First-principles data

crystal & symmetry & case & method & energy of a vacancy of the least electronegative element [eV] & change of the net moment by a vacancy [μB] \\
\hline
CuTe$_2$Br & P2$_1$/c & neutral Cu-site vacancy (V$_{Cu}$) & r²SCAN+rVV10 & 0.76 & 0.00 \\